DFT results

Compound; Symmetry; Method; Elastic stiffness coefficient c44 [GPa]; Poisson's ratio (Voigt–Reuss–Hill average); Polycrystalline P-wave velocity [km/s]; Polycrystalline transverse sound velocity [km/s]; θD^el [K]
ScGaAl2O6; R3, rhombohedral; LDA; 104.3; 0.292; 8.931; 4.840; 765.0